Calculated properties

* GdYb3O4F in R3m: DFT-r2SCAN density ρ 10.01 g/cm3, energy above the convex hull of competing phases 102 meV atom⁻¹, cohesive energy 5.87 eV atom⁻¹
* Cs2 Mn1 Se4 in No. 122: DFT-r2SCAN density ρ 4.17 g/cm3, energy above the convex hull of competing phases 53 meV atom⁻¹, cohesive energy 3.06 eV atom⁻¹
* Al1 Ge1 Mn2 Te6 in No. 146: DFT-r2SCAN density ρ 5.58 g/cm3, energy above the convex hull of competing phases 70 meV atom⁻¹, cohesive energy 3.08 eV atom⁻¹, total DOS at the Fermi energy 0.37 per eV per atom
* B1 Ir1 La1 in No. 129: DFT-PBE density ρ 9.29 g/cm3, energy above the convex hull of competing phases 155 meV atom⁻¹, cohesive energy 6.47 eV atom⁻¹, total DOS at the Fermi energy 0.80 per eV per atom